DFT results

| compound | space group | functional | γ_surf [J m-2] |
|---|---|---|---|
| WC-type molybdenum mononitride(10-11) surface | P-6m2, #187 | r²SCAN | 1.8 |
| CuNb3(103) surface | P4/nmm, #129 | r²SCAN | 2.3 |